DFT results

According to PBEsol+SOC, W2Co3Al in P4/mmm, #123 has a mean density of states in a window of roughly ±0.2 eV centred on EF of 0.507 states/eV per atom.

At the PBEsol level, V3Se4 in P-1, #2 (uniaxially strained by +1.5% along [100]) shows a mean density of states in a window of roughly ±0.4 eV centred on EF of 0.625 states/eV per atom, a largest on-site spin moment of 1.594 Bohr magnetons, a strain energy of 1.684 meV atom⁻¹ and a uniaxial stress σ (positive in tension) of 2.103 GPa.

At the PBEsol level, La5Ag4Sn in P4/mmm, #123 shows a volume of 26.9 Å^3/atom.

According to r²SCAN+SOC, MoMnFeZn in F-43m, #216 (remark: doubtful) has a mean density of states in a window of roughly ±0.2 eV centred on EF of 0.464 states/eV per atom, a largest on-site spin moment of 3.158 Bohr magnetons and a maximum magnitude of the site-projected orbital moment of 0.051 Bohr magnetons.

At the PBEsol level, Fe2PtCo2Ni2 in C2/m, #12 shows a mass per unit volume of 11.25 g/cm^3, an average nearest-neighbor distance of 2.429 Å, a lattice parameter along the a axis of 7.899 Å, a lattice constant b of 3.584 Å, a cell length c of 5.726 Å and a lattice angle β of the conventional cell of 99.38 degrees.

At the MS1 level, MnCu3Zn4 in P4/mmm, #123 ((100) plane strained biaxially by +1.5%) shows a mean density of states in a window of roughly ±0.2 eV centred on EF of 0.328 states/eV per atom, a spin polarization near the Fermi level of -21.00 % and a largest on-site spin moment of 3.003 Bohr magnetons.

At the MACE-MPA-0 (machine-learned potential) level, CaPdSn in P21/c, #14 shows a G_VRH of 18.43 GPa, a Young's modulus (Voigt–Reuss–Hill average) of 49.12 GPa, a Poisson's ratio νH in the Hill approximation of 0.333, a polycrystalline P-wave velocity of 3.482 km s⁻¹, a transverse sound velocity vt of the polycrystalline aggregate of 1.743 km s⁻¹ and a Debye temperature ΘD from the average sound velocity of 201.2 K.

According to MACE-MPA-0 (machine-learned potential), Cd3S2Se in P63mc, #186 (P = 2 GPa) has a volume of 26.5 Å^3/atom.

According to CHGNet 0.3.0 (machine-learned potential), Ni3Fe in I4/mmm, #139 (at the lattice parameters of Ni3Al) has a bulk modulus K of 132 GPa.

According to HSE06, Ca2NiN2 in C2/m, #12 (uniaxially strained by -1% along [010]) (remark: doubtful) has a calculated energy gap of 0.65 eV.

According to rev-vdW-DF2, Hf2TeSeH2Br2 in Pm, #6 has a calculated energy gap of 1.52 eV.

At the HSE06 level, ordered PbMgSe0.5Te1.5 in P-4m2, #115 shows a mass per unit volume of 5.088 g/cm^3, an average nearest-neighbor distance of 2.860 Å, a lattice parameter along the a axis of 4.654 Å, a cell length c of 13.94 Å and an avg. NN distance at the Mg site (4 neighbors) of 2.718 Å.